Calculated properties

SrAg2As2 (space group P4/nmm); SCAN; N(E) within ~0.2 eV of EF: 0.282 states/eV per atom
ordered W0.5Mo0.5N (space group #164); DFT-PBEsol; N(E) within ~0.2 eV of EF: 0.453 states/eV per atom; average electron speed at the Fermi level: 7.230 10⁵ m/s